DFT results

Crystal & Symmetry & System & Method & Remark & Result \\
\hline
RhCl(CO)2(a) → RhCl(CO)(a) + CO(a) on aluminum-precovered rhodium (211) at 5.6 Al nm⁻² & - & 1.07 nm² cell & harmonic transition-state theory on optB88-vdW//rev-vdW-DF2 & the same calculation in rev-vdW-DF2 missed its lab check on clean surfaces' barriers; may be too fast, as any rise to the separated fragments isn't counted & reactive sticking coefficient at 300 °C (log10) 0.0 \\
amorphous In-Ga-O with In:Ga = 1:5 & - & Ga atom (bonded to 5 O; 3.60 Å from the defect) at an O vacancy with one H 2.2 Å away (charge -1; as H on metal; the missing O was bonded to 3 Ga; the metals nearest to the vacant site are Ga at 1.5 Å, Ga at 1.6 Å, Ga at 2.2 Å, In at 3.2 Å and Ga at 3.4 Å) & r2SCAN & such values missed their lab check; a learned potential made the glass; metals trap two of the electrons, and in HSE06 such forms are almost never as stable as charge +1; the sign means little, as η is near 1 & gallium-71 quadrupolar coupling C_Q -12.3 MHz; EFG asymmetry parameter η 0.99 \\
HfO2/SiO2 on strained Si0.5Ge0.5(001) lattice-matched in plane to Si & - & O atom (bonded to 2 Si at 1.62 to 1.64 Å with an angle of 150°; 2.0 Å from the defect's centre; at the Si0.5Ge0.5/SiO2 interface at the channel's lower face) at a Si dangling bond (backed by one Ge, one O and one Si) with added F (charge 0; 0.2 Å into the amorphous SiO2 from the Si0.5Ge0.5/SiO2 interface at the channel's lower face) in a stack & PBEsol ΔSCF on HSE06 geometries & atoms' shifts narrowly missed their lab check; one small model of the interface; the alloy is an ordered stand-in & O 1s CLS vs. the same atom with the defect absent 0.13 eV; initial-state part of the defect-induced O 1s BE shift (same atom, with vs. without the defect) 0.10 eV; final-state relaxation contribution to the O 1s BE shift vs. the same atom with no defect 0.03 eV \\
aqueous-phase conversion of [Ru(H2PO4)2(H2O)4]⁺ to [Ru(H2PO4)2(OH)(H2O)3] with release of H⁺ & - & ligand, in any protonation state: phosphate & ωB97M-V/SMD//B3LYP-D4 with no outer waters and a literature proton hydration energy & this method missed its lab check; the method's mean absolute error on like measurements is 4.1 log units & negative base-10 logarithm of the acid dissociation constant at 25 °C -0.5; standard molar Gibbs energy of reaction at 25 °C -2.6 kJ/mol \\
cubic NiAl (nickel monoaluminide) & Pm-3m & Ga randomly substituted for Al, 6.1 per 100 lattice sites, or 12% of the Al sites & PBEsol & - & rms displacement u_rms of atoms from their lattice sites 0.01 Å; largest principal strain against the perfect crystal at equal volume, in any cell, uncertain by up to 2 points 0.1 % \\
wurtzite GaN & P63mc & B on Ga's site next to Ca on Ga's site, net spin 2 μB at charge +1 and 1 μB at charge 0 & HSE06 & the same atoms are lower as another defect & mass-weighted atomic displacement between the relaxed +1 and 0 charge states 1.87 amu^½ Å; largest atom displacement on changing charge state, +1/0 0.15 Å \\
an O vacancy near the interface of SiO2 on the polar faces of GaN & - & 3.0 Å into the amorphous SiO2 from interface 1, the Ga face, (0001), of GaN against SiO2, total charge 0, reaction: among the atoms of Si-Si + HF, a step that breaks Ga-F, Si-Si and O-H and forms Ga-H, Si-F and Si-F & HSE06 & one path at one site in one model; a more direct path may be much lower; more than one step, with one saddle converged; not checked against measurements & Ea,fwd 1.40 eV; backward barrier 2.48 eV \\
Ga-P co-doped m-Hf0.5Zr0.5O2 (P21/c), 6.25 cat% Ga and 6.25 cat% P & - & stress-free, one quasi-random Hf14Zr14Ga2P2O64 cell & LDA & not checked against measurements & ε∞ (mean) 4.94 \\
galena (lead sulfide) & - & Ru in an interstitial position (Ru_i) & r²SCAN+rVV10 & this charge state isn't settled & shortest Ru–S bond length, q = +2 2.41 Å; shortest Ru–S bond length, q = 0 2.38 Å \\
ZrS2-supported ZrSSe layer (Se-Zr-S bottom to top) under the AbC AbC → AbC BcA sliding transition & - & sites lettered from the bottom, anions in capitals, strained to a common lattice & optB86b-vdW & not checked against measurements; sensitive to the choice of valence shells & Eb (AbC AbC) 22.59 meV/Å^2; barrier to interlayer sliding from the AbC AbC stacking order 33.18 meV per unit cell; area-normalised sliding barrier from the AbC AbC stacking 2.829 meV/Å^2; ΔE_slide out of AbC BcA stacking 2.69 meV per unit cell; ideal interlayer shear strength for sliding from AbC AbC stacking 516 MPa \\
the first transition state in the aqueous cleavage of the Ge-Si bond of Ge(OH)2-Si on an edge of a ten-atom cage cut from silicon and capped with H, as on a (100) face, with Si elsewhere (a cluster model of SiGe) by F⁻ & - & 3 further explicit waters, etchant at 1 mol/L, associative path; at this point: Ge-F forms & ωB97M-V/SMD//B3LYP-D4 & - & Ge–Si(leaving group) Wiberg bond index 0.92; charge of the central Ge in Knizia's intrinsic atomic orbital scheme 0.89 e; IAO charge on the leaving Si 0.05 e; forming-bond Ge–F Wiberg index 0.09 \\
AlN(10-10) (clean surface) & - & O atom (bonded to C; one of 2 alike) of intact adsorbed W(CO)6, coverage 1.08 per nm² & r²SCAN on r²SCAN+rVV10 geometries & at best metastable, as a reacted form is lower; a bond of the surface opens & Bader charge on O in the ground state -1.14 e; q_Bader(O) with the core hole (hole charge included) -0.68 e; screening electrons gained by the adsorbate with the core hole (Bader count, which overstates charge transfer) 0.27; full span of initial-state O 1s XPS shifts within the set of like atoms (highest − lowest) 0.12 eV \\
α-phase Ga2O3 (R-3c) where H occupies 1.04% of the O sites, dopant density 6.5 × 10²⁰ cm⁻³ & - & periodic array of neutral dopants, at the undoped r2SCAN lattice, no spin-orbit coupling & LAK on r²SCAN geometries & the same calculation in HSE06 missed its lab check & calculated ΔEg on doping (host-like band edges) 0.083 eV \\
cation-anion co-doped bulk Al0.75Sc0.25N in the graphite-like hexagonal phase (sheets held planar, Ca replacing 2.08% of cations and O replacing 2.08% of anions) & - & stress-free, one quasi-random Al35Sc12CaN47O cell & r²SCAN+rVV10 & - & effective coordination number of aluminum 4.6; mean bond distance of Al to its bonded neighbours 1.970 Å; effective coordination number of scandium 4.8; mean bond distance of Sc to its bonded neighbours 2.101 Å; effective coordination number of calcium 4.9; mean bond distance of Ca to its bonded neighbours 2.209 Å \\
C on an inner site of N in free-standing monolayer MoSi2N4 & - & - & r²SCAN+rVV10 & depends on the cell's size; not checked against measurements & formation energy when neutral (from graphite and N2 gas) 3.18 eV \\
the reaction Ni(iPr-dad)2(g) + 4 H2(g) → Ni(s) + 2 CH3CHCH2(g) + 4 HCN(g) + 6 CH4(g) & - & iPr-dad: 1,4-diisopropyl-1,4-diazabutadiene & ωB97M(2) with measured sublimation enthalpies & the same calculation in ωB97M-V missed its lab check & reaction enthalpy at 298 K 1.24 eV \\
CH2CH* → CH2* + CH* on the Sc/Si-terminated ScSi(010) surface (lattice parameters c < a < b) & - & - & RPBE//rev-vdW-DF2 & - & intrinsic activation energy of the surface step, from the adsorbed reactant 1.96 eV \\
interstitial H near the interface of amorphous HfO2 on monolayer MoS2 & - & 0.4 Å into the monolayer MoS2 from interface 2, bonded to 1 O at charge +1, bonded to 1 Hf at charge -1 & r²SCAN+rVV10 & one site in one model; shallow levels aren't counted & energetically favored charge state across the whole bandgap of monolayer (ML) MoS2 1 e \\
beta-silicon nitride & P63/m & Hg substitutional on Si (Hg_Si), charge 0, spin 1, about Cs symmetry, nucleus: Si with 4 N at 1.71 to 1.73 Å, 1.73 Å from the atom with the most spin & r²SCAN on HSE06 geometries & the isotropic part lacks core polarization & isotropic HFCC of ²⁹Si 13.5 MHz; ²⁹Si dipolar hyperfine coupling T (A∥ = a_iso + 2T) 0.19 MHz \\
cubic Cu (copper) & Fm-3m & (111) cleavage through a layer of substitutional Bi on Cu sites, 9.04 Bi per nm² or 1 per 2 primitive cells of the plane, neutral cell, cut between atomic planes 2.06 Å apart & r2SCAN & the guests by themselves already part the crystal & normal traction Tn at rigid opening δ = 0.25 Å 4.76 GPa; normal traction Tn at rigid opening δ = 0.45 Å 6.08 GPa; normal traction Tn at rigid opening δ = 0.51 Å 6.07 GPa; normal traction Tn at rigid opening δ = 0.65 Å 5.94 GPa; normal traction Tn at rigid opening δ = 0.9 Å 5.34 GPa; normal traction Tn at rigid opening δ = 1.4 Å 3.30 GPa \\
N2O adsorbate on the clean (111) surface of aluminum & - & coverage 0.91 per nm², intact & rev-vdW-DF2 & at best metastable, as a reacted form is lower in r2SCAN+rVV10 & d_min(O_ads-Al_surf) 1.92 Å \\
Bi on Ru's site in amorphous Ru72B28 & - & mean over sites & r2SCAN & not checked against measurements; a learned potential made the glass & E_sub with μ_Bi and μ_Ru set to the bulk elements 2.17 eV \\
amorphous Ga-Zn oxide (Ga:Zn = 5:1) & - & Ga atom (bonded to 4 O; 3.88 Å from the defect) at an O vacancy holding one H (charge +1; as H on metal; the missing O was bonded to 2 Ga and 1 Zn; nearest metals Ga at 1.8 Å, Ga at 2.2 Å, Zn at 2.4 Å, Ga at 2.9 Å and Ga at 3.1 Å) & LAK on r²SCAN geometries & such values missed their lab check; a learned potential made the glass; the sign means little, as η is near 1 & gallium-71 quadrupolar coupling C_Q -10.5 MHz \\
(-111)-oriented β-ZrF4 surface & - & ligand transfer F* + Ga(NMe2)3 → NMe2* + GaF(NMe2)2, which hands NMe2 to a top Zr atom (originally bonded to 6 F), 1.80 nm² cell & rev-vdW-DF2//r²SCAN+rVV10 & r2SCAN+rVV10 missed its lab check on barriers; a higher saddle may lie on the way; a lower path may exist; a more strongly bound state lies off this path & overall barrier height with desorption, max(Ej − Ei) for state j after state i 1.35 eV \\